Simulation summary

We ran r2SCAN on trigonal Sc2WO6 (#150) and found that its d_NN(W–O) is 1.91 angstrom and its d_NN(Sc–O) is 2.06 angstrom.
When electron transport in β-anhydrous magnesium sulfate is calculated with r²SCAN+SOC, the peak relaxation-time-normalized power factor at room temperature is 3.0 ×10¹⁰ W/(m K² s), the peak relaxation-time-normalized power factor at 600 K is 8.3 ×10¹⁰ W/(m K² s) and the peak relaxation-time-normalized power factor at 900 K is 15 ×10¹⁰ W/(m K² s).
When tetragonal Li2CdZrF8 (#82) is calculated with r2SCAN, the average phonon frequency of the Li atoms is 398 cm^-1, the average phonon frequency of the Cd atoms is 136 cm^-1, the average phonon frequency of the Zr atoms is 245 cm^-1 and the average phonon frequency of the F atoms is 298 cm^-1.
We ran r2SCAN on orthorhombic Li2(OH)I (#62) and found that its root-mean-square displacement of lithium atoms along a at 298 K is 0.180 angstrom, its root-mean-square displacement of lithium atoms along b at 298 K is 0.142 angstrom, its rms displacement of Li along c at 298 K is 0.217 angstrom, its root-mean-square displacement of oxygen atoms along a at 298 K is 0.172 angstrom, its root-mean-square displacement of oxygen atoms along b at 298 K is 0.137 angstrom and its rms displacement of O along c at 298 K is 0.158 angstrom.